First-principles data

| crystal | case | functional | remark | reverse barrier (from the adsorbed products) [eV] |
|---|---|---|---|---|
| H-terminated Ge(001)-(2×1) except at the reaction site | reaction SiH2Cl* + H* → SiH2* + HCl(g) (elimination from an adsorbed fragment; the group's Cl leaves with the other site's H) at the two atoms of one dimer (Ge-SiH2Cl and Ge-H), 2.56 nm² cell | RPBE//r2SCAN+rVV10 | not checked against measurements; a lower path may exist; the path's product lies well above the lowest | 0.18 |